DFT results

Q: What does r2SCAN give for BiSc6Sb3As2 (C2/m)?
A: The plasma frequency is 2.45 eV, the rms Fermi velocity is 6.00 ×10⁵ m/s, the resistivity times mean free path is 50.4 ×10⁻¹⁶ Ω m², the lowest plasma frequency is 2.32 eV, the highest plasma frequency is 2.56 eV and the resistivity times mean free path along best axis is 44.8 ×10⁻¹⁶ Ω m².

Task: estimate the r2SCAN result for Ga2Au13 (P-1).
Answer: plasma frequency 5.30 eV, rms Fermi velocity 8.17 ×10⁵ m/s, resistivity times mean free path 15.1 ×10⁻¹⁶ Ω m², lowest plasma frequency 4.65 eV, highest plasma frequency 5.69 eV and resistivity times mean free path along best axis 13.4 ×10⁻¹⁶ Ω m²

Task: estimate the r2SCAN result for FeNb4Ta5 (P4/mmm).
Answer: plasma frequency 6.08 eV, rms Fermi velocity 4.67 ×10⁵ m/s, resistivity times mean free path 6.60 ×10⁻¹⁶ Ω m², lowest plasma frequency 3.41 eV, highest plasma frequency 7.04 eV and resistivity times mean free path along best axis 4.93 ×10⁻¹⁶ Ω m²

Task: estimate the r2SCAN+rVV10 result for TlKAsSe3 (Pmmn).
Answer: plasma frequency 2.56 eV, rms Fermi velocity 10.6 ×10⁵ m/s, resistivity times mean free path 79.4 ×10⁻¹⁶ Ω m², lowest plasma frequency 0.21 eV, highest plasma frequency 4.42 eV and resistivity times mean free path along best axis 26.6 ×10⁻¹⁶ Ω m²

Task: estimate the r2SCAN result for rhombohedral Ni3C.
Answer: plasma frequency 3.66 eV, rms Fermi velocity 2.71 ×10⁵ m/s, resistivity times mean free path 11.1 ×10⁻¹⁶ Ω m², lowest plasma frequency 3.30 eV, highest plasma frequency 4.30 eV and resistivity times mean free path along best axis 9.29 ×10⁻¹⁶ Ω m²

Task: estimate the r2SCAN result for Ga3PdSc4 (P4/mmm).
Answer: plasma frequency 3.28 eV, rms Fermi velocity 4.51 ×10⁵ m/s, resistivity times mean free path 21.7 ×10⁻¹⁶ Ω m², lowest plasma frequency 2.32 eV, highest plasma frequency 3.67 eV and resistivity times mean free path along best axis 17.4 ×10⁻¹⁶ Ω m²

Q: What does r2SCAN give for AlNi3Y2Si4 (P-4m2)?
A: The plasma frequency is 4.53 eV, the rms Fermi velocity is 6.17 ×10⁵ m/s, the resistivity times mean free path is 15.7 ×10⁻¹⁶ Ω m², the lowest plasma frequency is 2.69 eV, the highest plasma frequency is 5.22 eV and the resistivity times mean free path along best axis is 12.1 ×10⁻¹⁶ Ω m².

Task: estimate the r2SCAN result for AuRh5Y6 (Cmmm).
Answer: plasma frequency 4.68 eV, rms Fermi velocity 5.64 ×10⁵ m/s, resistivity times mean free path 14.2 ×10⁻¹⁶ Ω m², lowest plasma frequency 4.26 eV, highest plasma frequency 4.95 eV and resistivity times mean free path along best axis 13.1 ×10⁻¹⁶ Ω m²